We ran r2SCAN+rVV10 on a surface W atom (bonded to 10 W, and to N of the adsorbate; 0.1 Å above the adsorbate-free surface's top heavy atom) beside intact adsorbed SiMe3(NHSiMe3) on bare W(110) (coverage 0.88 per nm²) (remark: at best metastable, as a reacted form is lower) and found that its shortest bond length W-W is 2.75 Å, its longest bond length W-W is 3.20 Å and its bond length W-N (to the adsorbate) is 2.56 Å.